{"compound": "OH/H-terminated AlN(10-10) (one OH on each surface Al, one H on each surface N)", "system": "loss peak (mostly the N-H stretch of weakly hydrogen-bonded NH bonded to three Al) in the infrared difference spectrum (after less before, reacting groups only, field normal to the surface, 20 cm-1 line width) of the step O-H* + HfCl4 → O-HfCl3* + HCl, 0.9 nm² surface cell", "method": "r2SCAN+rVV10", "remark": "not checked against measurements; the product may have lower forms", "decrease in IR intensity per cell (single-line equivalent, matched by peak height) [km/mol]": 16}
{"compound": "α-cristobalite SiO2(101) with 4.9 single silanols per nm²", "system": "loss peak (mostly the O-H stretch of weakly hydrogen-bonded OH bonded to Si) in the infrared difference spectrum (after less before, reacting groups only, field normal to the surface, 20 cm-1 line width) of the step Hf-O-H* + AlMe3 → Hf-O-AlMe2* + CH4 (earlier: HfCl4 binds at O-H and loses Cl as HCl, then H2O replaces the grafted group's Cl with OH, releasing HCl (three times)), 1.6 nm² cell", "method": "r2SCAN+rVV10", "remark": "not checked against measurements; the product may have lower forms", "decrease in IR intensity per cell (single-line equivalent, matched by peak height) [km/mol]": 11}
{"compound": "amorphous InGaZnO4 with 6.9 OH per nm²", "system": "loss peak (mostly the antisymmetric deformation of CH3 bonded to Sn; the lower in wavenumber of 2 such) in the infrared difference spectrum (after less before, reacting groups only, field normal to the surface, 20 cm-1 line width) of the step O-SnMe3* + H2O → O-SnMe2(OH)* + CH4 (earlier: SnMe4 binds at O-H and loses Me as CH4), 1.2 nm² cell", "method": "r2SCAN+rVV10", "remark": "not checked against measurements; one small patch, and a learned potential made the glass; the product may have lower forms", "decrease in IR intensity per cell (single-line equivalent, matched by peak height) [km/mol]": 1.4}
{"compound": "β-Si3N4(0001) with 6.0 NH2 and 6.0 NH per nm²", "system": "loss peak (mostly the antisymmetric N-H stretch of weakly hydrogen-bonded NH2 bonded to Si) in the infrared difference spectrum (after less before, reacting groups only, field normal to the surface, 20 cm-1 line width) of the step N-H* + HfCl4 → N-HfCl3* + HCl, 1.5 nm² cell", "method": "r2SCAN+rVV10", "remark": "not checked against measurements; the product may have lower forms", "decrease in IR intensity per cell (single-line equivalent, matched by peak height) [km/mol]": 15}
{"compound": "aminated monoclinic HfO2(001) with surface densities of 3.8 bridging NH2/nm² and 3.8 bridging OH/nm²", "system": "loss peak (mostly the scissor of NH2 bonded to two Hf) in the infrared difference spectrum (after less before, reacting groups only, field normal to the surface, 20 cm-1 line width) of the step N-H* + SiMe3(NMe2) → N-SiMe3* + HNMe2, 1.1 nm² surface cell", "method": "r2SCAN+rVV10", "remark": "not checked against measurements; the product may have lower forms", "decrease in IR intensity per cell (single-line equivalent, matched by peak height) [km/mol]": 24}
{"compound": "H-terminated Si(111)", "system": "loss peak (mostly the Ge-H stretch of GeH bonded to three Si) in the infrared difference spectrum (after less before, reacting groups only, field normal to the surface, 20 cm-1 line width) of the step H* + H* → H2(g) (at two neighbouring top atoms (Ge-H and Ge-H)), 1.2 nm² surface cell", "method": "r2SCAN+rVV10", "remark": "not checked against measurements; the product may have lower forms", "decrease in IR intensity per cell (single-line equivalent, matched by peak height) [km/mol]": 49}
{"compound": "hydroxylated monoclinic ZrO2(001), with 7.5 bridging OH per nm²", "system": "loss peak (mostly the O-H stretch of hydrogen-bonded OH bonded to two Zr) in the infrared difference spectrum (after less before, reacting groups only, field normal to the surface, 20 cm-1 line width) of the step O-H* + MoO2Cl2 → O-MoO2Cl* + HCl, 1.1 nm² cell", "method": "r2SCAN+rVV10", "remark": "not checked against measurements; the product may have lower forms", "decrease in IR intensity per cell (single-line equivalent, matched by peak height) [km/mol]": 14}
{"compound": "adsorbate-free Al(111)", "system": "loss peak (mostly the symmetric C-H stretch of CH3 bonded to Si) in the infrared difference spectrum (after less before, reacting groups only, field normal to the surface, 20 cm-1 line width) of the step SiMe3* → SiMe2* + Me* (earlier: SiMe3(NMe2) dissociates at its bond to NMe2), 1.1 nm² surface cell", "method": "r2SCAN+rVV10", "remark": "not checked against measurements; the product may have lower forms", "decrease in IR intensity per cell (single-line equivalent, matched by peak height) [km/mol]": 10}